Relaxed structures from a DFT study of interstitial H at the coincidence interface of Al3Sc(111) with N-terminated wurtzite AlN(000-1)

They can include metastable forms and reference structures, such as a clean host or a free molecule. Learned potentials proposed many of the starting structures, and made any amorphous part.

A slab (Al133N52Sc27, net moment 6.4 μB), relaxed in r2SCAN with the first 42 atoms held:
212
Lattice="11.5584 0 0 -5.7792 10.0099 0 0 0 37.7" pbc="T T F"
N 8.093 0.797 13.529
N -0.288 1.554 13.53
Al 9.463 2.091 13.466
N 9.018 3.924 13.533
N 5.02 0.044 13.587
N 2.839 2.342 13.647
N 5.932 3.157 13.574
N 0.586 4.606 13.583
N 3.678 5.422 13.57
N 6.767 6.238 13.65
N -1.651 6.96 13.588
N 1.432 7.695 13.643
N 4.521 8.515 13.576
N -3.883 9.276 13.588
Al 3.24 0.523 14.183
Al 6.345 1.363 14.18
Al 1.031 2.829 14.208
Al 4.173 3.673 14.19
Al 7.252 4.425 14.202
Al -1.172 5.153 14.186
Al 1.919 5.875 14.188
Al 4.947 6.727 14.184
Al -3.413 7.491 14.183
Al -0.34 8.261 14.179
Al 2.761 9.023 14.195
Al 5.872 9.765 14.184
Al -2.12 7.066 16.731
Al -3.563 9.593 16.725
Al -0.656 9.577 16.728
Al 6.552 2.018 16.8
Al 0.74 2.106 16.828
Sc 3.612 2.074 16.824
Al 5.075 4.538 16.765
Al 7.989 4.525 16.83
Al -0.712 4.599 16.801
Al 2.209 4.629 16.763
Sc 6.587 7.032 16.822
Sc 0.801 7.121 16.827
Al 3.72 7.064 16.758
Al 2.271 9.589 16.826
Al 5.16 9.605 16.795
Sc 9.444 2.069 16.915
N 3.24 0.551 6.542
N 4.124 3.631 6.534
N 1.892 5.927 6.54
N 5.008 6.716 6.501
N -3.433 7.481 6.542
N -0.328 8.248 6.52
N 6.351 1.312 6.554
N 0.997 2.846 6.592
N 7.237 4.399 6.554
N -1.214 5.17 6.566
N 2.786 9.017 6.56
N 5.895 9.795 6.617
Al 5.07 0.016 6.836
N 9.461 2.09 6.815
Al 0.518 4.604 6.85
Al -1.601 6.952 6.843
Al 4.616 8.488 6.845
Al 8.087 0.833 6.874
Al -0.296 1.562 6.86
Al 2.733 2.362 6.864
Al 5.918 3.054 6.858
Al 9.06 3.909 6.875
Al 3.721 5.473 6.853
Al 6.728 6.217 6.851
Al 1.393 7.744 6.859
Al -3.929 9.295 6.878
N 4.982 0.037 8.81
Al 9.452 2.083 8.834
N 2.843 2.329 8.799
N 5.895 3.166 8.798
N 0.59 4.684 8.816
N 3.657 5.402 8.8
N 6.806 6.215 8.793
N -1.682 6.985 8.814
N 1.465 7.715 8.797
N 4.523 8.494 8.816
N -3.842 9.263 8.815
N 8.104 0.757 8.889
N 8.976 3.917 8.889
N -0.308 1.581 8.968
Al 6.318 1.326 9.183
Al 1.042 2.875 9.185
Al -1.202 5.192 9.195
Al 5 6.709 9.203
Al -0.334 8.254 9.206
Al 5.893 9.766 9.171
Al 3.244 0.541 9.296
Al 4.126 3.63 9.287
Al 7.218 4.434 9.29
Al 1.899 5.936 9.292
Al -3.424 7.479 9.295
Al 2.779 8.988 9.296
N 6.309 1.343 11.149
N 3.227 0.55 11.218
N 1.07 2.87 11.162
N 4.128 3.632 11.204
N 7.208 4.443 11.202
N -1.182 5.19 11.159
N 1.904 5.94 11.21
N 5.007 6.704 11.169
N -3.436 7.474 11.218
N -0.317 8.253 11.18
N 2.762 8.981 11.21
N 5.908 9.738 11.151
Al 8.073 0.78 11.544
Al -0.274 1.557 11.457
N 9.448 2.096 11.456
Al 5.014 0.041 11.64
Al 9.009 3.948 11.551
Al 0.578 4.636 11.643
Al -1.644 6.965 11.643
Al 4.556 8.501 11.639
Al 2.809 2.349 11.678
Al 5.908 3.131 11.657
Al 3.682 5.429 11.652
Al 6.768 6.224 11.681
Al 1.436 7.714 11.679
Al -3.891 9.273 11.656
Sc 0.805 0.429 19.224
Al 3.675 0.388 19.166
Sc 6.567 0.367 19.22
Al 9.47 0.384 19.203
Al -0.663 2.932 19.205
Al 2.208 2.934 19.17
Al 5.118 2.894 19.151
Al 7.976 2.897 19.204
Sc -2.148 5.419 19.224
Al 0.765 5.408 19.151
Sc 3.669 5.41 19.225
Al 6.543 5.382 19.172
Al -3.547 7.926 19.171
Al -0.683 7.911 19.169
Al 2.255 7.909 19.171
Al 5.121 7.924 19.151
Al 5.114 1.231 21.549
Al -0.655 1.239 21.569
Al 2.226 1.243 21.557
Al 8.006 1.23 21.564
Al -2.115 3.749 21.569
Al 3.665 3.748 21.558
Sc 6.548 3.733 21.553
Sc 0.783 3.751 21.55
Al -3.56 6.243 21.562
Al -0.673 6.244 21.555
Al 2.231 6.243 21.557
Al 5.116 6.241 21.563
Al -4.995 8.749 21.561
Sc -2.11 8.748 21.55
Al 0.783 8.738 21.553
Sc 3.676 8.738 21.556
Al 0.778 2.075 23.93
Sc 3.671 2.075 23.911
Al 6.566 2.07 23.924
Sc 9.452 2.072 23.934
Al -0.667 4.574 23.923
Al 2.229 4.578 23.923
Al 5.113 4.583 23.917
Al 8.006 4.575 23.919
Al -2.113 7.074 23.909
Sc 0.784 7.077 23.916
Al 3.676 7.074 23.921
Sc 6.56 7.079 23.942
Al -3.56 9.581 23.919
Al -0.658 9.579 23.914
Al 2.238 9.576 23.932
Al 5.115 9.579 23.931
Sc 0.777 0.406 26.29
Al 3.67 0.394 26.258
Sc 6.577 0.404 26.256
Al 9.458 0.396 26.327
Al -0.68 2.897 26.317
Al 2.237 2.904 26.277
Al 5.128 2.917 26.265
Al 8.022 2.908 26.311
Sc -2.114 5.411 26.277
Al 0.777 5.424 26.29
Sc 3.678 5.408 26.297
Al 6.565 5.411 26.304
Al -3.55 7.921 26.309
Al -0.681 7.914 26.257
Al 2.254 7.908 26.283
Al 5.097 7.928 26.319
Al 5.038 1.29 28.482
Al 0.785 8.602 28.486
Al 2.243 1.245 28.641
Sc 0.795 3.746 28.597
Al 8.159 1.307 28.687
Sc 6.558 3.725 28.655
Al 3.681 3.756 28.685
Al -0.698 6.222 28.688
Al 2.264 6.209 28.708
Al 5.097 6.242 28.694
Al -3.537 6.256 28.671
Al -5.022 8.766 28.679
Sc -2.059 8.775 28.689
Al -0.651 1.262 28.798
Al -2.106 3.744 28.782
Sc 3.635 8.736 28.79
Al 6.422 0.285 30.497
Sc 3.837 1.969 30.95
Al 0.958 2.191 31.028
Al 5.085 4.619 31.031
Al 8.071 4.69 30.976
Sc 6.502 7.125 31.009
Sc 0.789 7.225 30.958
Al -3.793 9.688 30.951
Al -0.661 4.64 31.056
Al 3.633 6.858 31.138
Al -2.147 6.98 31.089
Al 2.24 4.562 31.155

A slab (Al133N52Sc27, net moment 6.4 μB), relaxed in r2SCAN with the first 42 atoms held:
212
Lattice="11.5584 0 0 -5.7792 10.0099 0 0 0 37.7" pbc="T T F"
N 8.093 0.797 13.529
N -0.288 1.554 13.53
Al 9.463 2.091 13.466
N 9.018 3.924 13.533
N 5.02 0.044 13.587
N 2.839 2.342 13.647
N 5.932 3.157 13.574
N 0.586 4.606 13.583
N 3.678 5.422 13.57
N 6.767 6.238 13.65
N -1.651 6.96 13.588
N 1.432 7.695 13.643
N 4.521 8.515 13.576
N -3.883 9.276 13.588
Al 3.24 0.523 14.183
Al 6.345 1.363 14.18
Al 1.031 2.829 14.208
Al 4.173 3.673 14.19
Al 7.252 4.425 14.202
Al -1.172 5.153 14.186
Al 1.919 5.875 14.188
Al 4.947 6.727 14.184
Al -3.413 7.491 14.183
Al -0.34 8.261 14.179
Al 2.761 9.023 14.195
Al 5.872 9.765 14.184
Al -2.12 7.066 16.731
Al -3.563 9.593 16.725
Al -0.656 9.577 16.728
Al 6.552 2.018 16.8
Al 0.74 2.106 16.828
Sc 3.612 2.074 16.824
Al 5.075 4.538 16.765
Al 7.989 4.525 16.83
Al -0.712 4.599 16.801
Al 2.209 4.629 16.763
Sc 6.587 7.032 16.822
Sc 0.801 7.121 16.827
Al 3.72 7.064 16.758
Al 2.271 9.589 16.826
Al 5.16 9.605 16.795
Sc 9.444 2.069 16.915
N 3.24 0.551 6.54
N 4.124 3.631 6.533
N 1.892 5.927 6.539
N 5.008 6.716 6.5
N -3.432 7.481 6.541
N -0.328 8.248 6.52
N 6.351 1.312 6.552
N 0.998 2.846 6.586
N 7.237 4.399 6.553
N -1.213 5.17 6.564
N 2.786 9.017 6.558
N 5.895 9.795 6.612
Al 5.07 0.016 6.834
N 9.462 2.089 6.813
Al 0.519 4.604 6.848
Al -1.601 6.952 6.841
Al 4.616 8.489 6.843
Al 8.088 0.833 6.871
Al -0.296 1.562 6.858
Al 2.733 2.362 6.862
Al 5.918 3.053 6.856
Al 9.06 3.909 6.874
Al 3.721 5.473 6.852
Al 6.729 6.217 6.851
Al 1.394 7.744 6.858
Al -3.928 9.295 6.876
N 4.981 0.037 8.809
Al 9.453 2.083 8.831
N 2.842 2.329 8.797
N 5.895 3.166 8.797
N 0.591 4.683 8.815
N 3.657 5.402 8.799
N 6.806 6.215 8.792
N -1.682 6.985 8.813
N 1.465 7.715 8.796
N 4.524 8.494 8.815
N -3.842 9.263 8.813
N 8.104 0.757 8.887
N 8.976 3.917 8.887
N -0.307 1.581 8.965
Al 6.319 1.326 9.182
Al 1.042 2.874 9.187
Al -1.202 5.192 9.194
Al 5.001 6.709 9.202
Al -0.334 8.254 9.204
Al 5.894 9.766 9.174
Al 3.244 0.541 9.295
Al 4.126 3.63 9.287
Al 7.219 4.434 9.289
Al 1.899 5.936 9.29
Al -3.424 7.479 9.294
Al 2.779 8.988 9.294
N 6.309 1.343 11.148
N 3.227 0.55 11.217
N 1.07 2.87 11.162
N 4.128 3.632 11.203
N 7.208 4.442 11.202
N -1.181 5.19 11.158
N 1.904 5.939 11.209
N 5.007 6.704 11.169
N -3.436 7.475 11.218
N -0.317 8.253 11.179
N 2.763 8.981 11.209
N 5.909 9.738 11.151
Al 8.074 0.78 11.543
Al -0.273 1.557 11.461
N 9.449 2.096 11.456
Al 5.015 0.04 11.639
Al 9.009 3.947 11.551
Al 0.578 4.636 11.643
Al -1.644 6.965 11.642
Al 4.556 8.501 11.639
Al 2.81 2.349 11.679
Al 5.908 3.13 11.656
Al 3.682 5.429 11.652
Al 6.768 6.224 11.681
Al 1.436 7.714 11.678
Al -3.891 9.273 11.657
Sc 0.806 0.428 19.223
Al 3.676 0.388 19.168
Sc 6.568 0.367 19.219
Al 9.471 0.384 19.202
Al -0.662 2.931 19.206
Al 2.207 2.933 19.171
Al 5.119 2.894 19.151
Al 7.976 2.896 19.205
Sc -2.147 5.418 19.224
Al 0.766 5.408 19.151
Sc 3.67 5.409 19.225
Al 6.544 5.381 19.172
Al -3.547 7.925 19.17
Al -0.683 7.911 19.167
Al 2.255 7.909 19.17
Al 5.122 7.923 19.151
Al 5.114 1.232 21.55
Al -0.653 1.238 21.568
Al 2.226 1.241 21.558
Al 8.006 1.232 21.564
Al -2.114 3.747 21.57
Al 3.667 3.744 21.557
Sc 6.548 3.732 21.557
Sc 0.783 3.752 21.55
Al -3.56 6.24 21.564
Al -0.67 6.244 21.554
Al 2.234 6.241 21.557
Al 5.118 6.239 21.563
Al -4.993 8.747 21.56
Sc -2.106 8.744 21.55
Al 0.785 8.739 21.552
Sc 3.678 8.739 21.552
Al 0.781 2.07 23.921
Sc 3.672 2.073 23.916
Al 6.565 2.08 23.932
Sc 9.453 2.073 23.934
Al -0.663 4.57 23.931
Al 2.231 4.576 23.922
Al 5.115 4.577 23.922
Al 8.004 4.571 23.93
Al -2.11 7.07 23.918
Sc 0.785 7.076 23.912
Al 3.68 7.069 23.916
Sc 6.565 7.073 23.942
Al -3.556 9.577 23.911
Al -0.659 9.583 23.913
Al 2.231 9.582 23.924
Al 5.121 9.58 23.919
Sc 0.782 0.395 26.279
Al 3.667 0.385 26.256
Sc 6.57 0.418 26.254
Al 9.464 0.416 26.312
Al -0.679 2.894 26.318
Al 2.236 2.893 26.289
Al 5.127 2.929 26.283
Al 8.003 2.916 26.327
Sc -2.105 5.402 26.288
Al 0.788 5.419 26.278
Sc 3.676 5.413 26.297
Al 6.569 5.381 26.317
Al -3.54 7.906 26.308
Al -0.67 7.914 26.258
Al 2.244 7.914 26.265
Al 5.123 7.911 26.305
Al 4.999 1.309 28.487
Al 0.792 8.652 28.482
Sc 0.797 3.744 28.598
Al -0.643 6.253 28.64
Al 2.194 1.215 28.688
Al 8.142 1.332 28.686
Al 3.663 3.787 28.709
Al -3.539 6.205 28.68
Al 2.248 6.24 28.684
Al 5.111 6.224 28.693
Al -4.974 8.747 28.669
Sc 3.661 8.746 28.654
Sc -2.055 8.769 28.688
Al -0.658 1.233 28.784
Al -2.078 3.736 28.798
Sc 6.538 3.711 28.787
Al 6.389 0.338 30.502
Sc 3.808 2.001 30.959
Al -0.465 4.667 31.028
Al -2.125 6.814 30.953
Al 3.7 7.025 31.029
Sc 6.581 6.996 31.009
Sc 0.783 7.271 30.951
Al 5.255 9.571 30.976
Al 0.845 2.036 31.054
Al 4.912 4.648 31.138
Al -3.651 9.588 31.087
Al 2.227 4.59 31.155
